Computed values

r2SCAN with the RPA's correction run on L12 TmPt3, Vac_Pt^× finished: Pt vacancy formation energy with RPA correction = 2.03 eV
r2SCAN with the RPA's correction run on cubic TmPt7 (Fm-3m), Vac_Pt^× finished: Pt vacancy formation energy with RPA correction = 1.25 eV